Simulation summary

| formula | case | theory | remark | binding energy of H relative to interstitial H at 6.3 Å into the amorphous In₃GaZn₂O₈, positive for bound, EF at the a-In₃GaZn₂O₈ midgap [eV] | binding energy (positive if bound) relative to interstitial H 6.3 Å into the amorphous In₃GaZn₂O₈, Fermi level at the CBM of amorphous In₃GaZn₂O₈ [eV] |
|---|---|---|---|---|---|
| Al on In's site with added H near the interface of amorphous HfO2 on amorphous In3GaZn2O8 | 3.3 Å into the amorphous In3GaZn2O8 from interface 1 | DFT-HSE06 | one site in one model; not checked against measurements | -0.24 | -0.24 |